Computed values

* AuTe2I in Pmma: DFT-PBEsol formation energy from the elements -0.18 eV atom⁻¹